| formula | space group | case | functional | remark | result |
|---|---|---|---|---|---|
| BiSbS3 | - | isolated sheet | PBE+D3(BJ) | - | unit cell dimension a 3.934 Å; mean NN distance 2.734 Å; height difference Δz between the highest and lowest atoms 6.579 Å |
| CsNaS | P4/nmm | - | DFT (PBE) | - | static dielectric constant 10.2 |
| NaLiSb2Se4 | Pmm2 | (1,1) superlattice | DFT (r2SCAN) | doubtful: differences from other cells or methods may come from unequal k-meshes, smearings or other settings | mean NN distance 2.787 Å |
| Re3Ga | I4/mmm | - | DFT (r2SCAN) | - | density of states within about 0.4 eV of the Fermi energy 0.936 states/eV per atom |
| gallium(III) antimonide | - | isolated sheet, parallel bilayer, Sb-on-Sb stacking | r2SCAN+D3(BJ) | - | density of states within about 0.2 eV of the Fermi energy 0.391 states/eV per atom; bilayer binding energy 0.351 J m⁻² |
| molybdenum(IV) telluride | - | isolated sheet, 2L, θ = 180°, Te atop Mo | rev-vdW-DF2 | - | unit cell dimension a 3.531 Å; mean NN distance 2.729 Å; height difference Δz between the highest and lowest atoms 10.66 Å; vertical separation of the two layer centers 7.036 Å |
| Mg4ZnCdAs4 | P-4m2 | (2,2) superlattice | DFT (PBE) | - | average volume per atom 21.1 Å³ per atom |
| Sc2TaNbO8 | Cmmm | (2,2) superlattice | DFT (PBE) | - | crystal density 5.595 g/cc; mean NN distance 2.009 Å; unit cell dimension a 6.714 Å; unit cell dimension b 6.930 Å; unit cell dimension c 12.55 Å; average nearest-neighbor distance around Nb (CN = 6) 2.009 Å |
| Ni3SeS | R3 | (1,1) superlattice | PET-OMat-S (machine-learned potential) | - | bulk elastic modulus 117 GPa |
| In2Ga4AsPSb4 | P3m1 | (1,1) superlattice | DFT (PBEsol) | - | ΔH_f -0.15 eV atom⁻¹ |
| YTlOSe | Pmm2 | - | DFT (PBE) | - | average volume per atom 29.6 Å³ per atom |
| SrSeS | Cmme | (2,2) superlattice | MACE-MPA-0 (machine-learned potential) | - | ΔH_f -1.27 eV atom⁻¹ |